Calculated properties

[rev-vdW-DF2] atomic phosphorus adsorbed on the silicon-terminated (101̄2) surface of NbSi₂, most favorable site, 1.0 P atoms nm⁻²: lowest of the three vibrational frequencies of P (host atoms fixed) = 199 1/cm, P vib. freq. (fixed host, 2nd highest of 3 modes) = 247 1/cm, vibrational wavenumber of P in the frozen host (highest of its three modes) = 319 1/cm
[rev-vdW-DF2] the transition state for diffusion of P into the Pd(111) surface, 1.7 P atoms/nm², between its most stable site up to 2.15 Å deep and that 2.15 to 4.3 Å deep: lower of the two P vibrational frequencies perpendicular to the path (host atoms fixed) = 554 1/cm, wavenumber ν̃ of the higher of two localised P modes across the path in a static lattice = 555 1/cm